First-principles data

Formula & Symmetry & Case & Theory & Remark & Result \\
\hline
amorphous oxide of In and Ga in the atomic ratio 3:1 & - & O atom (bonded to 3 In; 3.36 Å from the defect) at an O vacancy with one H 2.3 Å away (charge -1; as H on metal; the missing O was bonded to 4 In; the metals nearest to the vacant site are Ga at 1.6 Å, In at 2.2 Å, In at 2.3 Å, In at 2.6 Å and In at 3.7 Å) & HSE06 on r2SCAN geometries & such values missed their lab check; a learned potential made the glass; it may ionize in a larger cell; metals trap two of the electrons, and in HSE06 such forms are almost never as stable as charge +1 & nuclear quadrupole coupling constant C_Q of ¹⁷O 4.14 MHz \\
interfacial Ge dangling bond (Si₂Ge back-bonds) at SiO₂ on unstrained Si₀.₅Ge₀.₅(001) & - & 0.5 Å into the Si0.5Ge0.5 from interface 2, total charge 0, reaction: Ge-H + H′2 → Ge-H′ + HH′ & r2SCAN + transition-state theory with a kT/h prefactor & one path at one site in one model; the same calculation in HSE06 missed its lab check & log10 of the ZPE-corrected forward rate constant in s⁻¹ at 125 °C -14.3; log10 of the ZPE-corrected forward rate constant in s⁻¹ at 400 °C -2.9; log10 of the ZPE-corrected reverse rate constant in s⁻¹ at 125 °C -14.3; log10 of the ZPE-corrected reverse rate constant in s⁻¹ at 400 °C -2.9 \\
Ta2AlC & P63/mmc & Sn migration by the interstitial mechanism & PBEsol on r2SCAN geometries & not checked against measurements & in-plane migration barrier, (001) plane 1.08 eV; Em (3D), upper bound 10.62 eV; solution energy at the highest saddle point, relative to bulk Sn 3.69 eV \\
hydroxylated m-HfO₂(1̄11) surface (OH coverage: 2.3 nm⁻² terminal, 2.3 nm⁻² bridging) & - & band of the O-H stretch of OH bonded to Hf and Mo (one mode per cell) at the reacting site after the step O-MoF5* + H2O → O-MoF4(OH)* + HF (earlier: MoF6 binds at O-H and loses F as HF), 1.3 nm² per periodic cell & GGA-PBEsol & not checked against measurements; other bonds also changed, which the equation doesn't show; the product may have lower forms; rough, from few k-points & sum of the two in-plane components of the infrared intensity per cell 60 km/mol \\
gas-phase protonolysis Ir(Me-amd)(CO)₂ + HCl → IrCl(CO)₂ + HMe-amd & - & HMe-amd: N,N'-dimethylacetamidine, Me-amd: N,N'-dimethylacetamidinate & PW6B95-D3(BJ)//ωB97X-D3(BJ) & the same calculation in ωB97M-V missed its lab check on transition metals' reaction enthalpies & heat of reaction ΔH at 298 K 63.5 kJ/mol \\
amorphous oxide of In and Zn in the atomic ratio 2:1 & - & O atom (bonded to 4 In; 3.28 Å from the defect) at an O vacancy (charge +2; the missing O was bonded to 4 In; nearest metals In at 2.1 Å, In at 2.3 Å, In at 2.5 Å, In at 2.6 Å and In at 3.3 Å) & r²SCAN & not checked against measurements; a learned potential made the glass; without the cell's charged background, about 0.2 eV higher per unit of positive charge; with the core hole its sign may differ & initial-state O 1s binding energy relative to the average for oxygen in the defect-free film 0.07 eV; initial-state oxygen 1s core-electron binding energy minus that of the same atom without the defect 0.14 eV \\
amorphous ZnSnO₃ network & - & reaction Sn-O + H2O → Sn-OH + H-O of one molecule with one Sn-O bond, for a single typical 2.03 Å bond, target Sn 6-fold coordinated by O, leaving O attached to 1 Zn and 2 Sn at 106° and 128° to the bond & PBE0-D3(BJ) on r2SCAN+rVV10 geometries & the same calculation in r2SCAN+rVV10 missed its lab check on reaction energies; a learned potential made the glass; other bonds change too; the search is unsure in glasses with a metal; the molecule falls apart with no barrier; the attacked bond doesn't fully break & energy of reaction from the separated gas molecule and glass, negative when energetically favored 0.93 eV \\
adsorbate-free Ir(111) & - & band of the symmetric Si-C stretch of CH3 bonded to Si (one mode per cell) at the reacting site after the step SiHMe3 → SiMe3* + H*, 1.0 nm² per periodic cell & r2SCAN+rVV10 & such values missed their lab check in r2SCAN+rVV10; the product may have lower forms & harm. freq. 620 cm⁻¹; harmonic wavenumber after deuteration (H → D) 556 cm⁻¹ \\